Computed values

Within r2SCAN, YbTaON2 in Pnma is found to have a cell volume per atom of 12.0 Å³ per atom.